Computed values

Q: What does DFT-r2SCAN give for an O atom (bonded to 1 In, 1 Ga and 1 Zn; 3.97 Å from the defect) at an O vacancy (charge 0; the missing O was bonded to 1 In and 2 Ga; nearest metals In at 1.3 Å, Ga at 1.8 Å, Ga at 2.4 Å, In at 3.3 Å and Zn at 3.5 Å) in amorphous oxide with a metal composition of In:Ga:Zn = 2:3:1 (remark: not checked against measurements; a learned potential made the glass; with the core hole its sign may differ)?
A: The initial-state O 1s core-level binding energy shift relative to the O average in the defect-free film is -0.03 eV and the initial-state chemical shift of the O 1s XPS binding energy from the same atom's defect-free value is -0.03 eV.

Task: estimate the DFT-r2SCAN result for an O atom (bonded to 3 In; to 4 In without the defect; 2.37 Å from the defect) (the higher in shift of 2 such) at interstitial H (charge -1; as a hydroxyl; nearest metals In at 2.4 Å, In at 2.6 Å, In at 2.8 Å, In at 2.8 Å and In at 3.5 Å) in amorphous indium-gallium oxide (3:1 In:Ga) (remark: not checked against measurements; a learned potential made the glass; it may ionize in a larger cell; metals trap two of the electrons, and in HSE06 such forms are almost never as stable as charge +1; includes a lasting rearrangement of the glass; without the cell's charged background, about 0.2 eV higher per unit of positive charge; with the core hole its sign may differ).
Answer: initial-state O 1s core-level binding energy shift relative to the O average in the defect-free film -0.34 eV and initial-state chemical shift of the O 1s XPS binding energy from the same atom's defect-free value -0.43 eV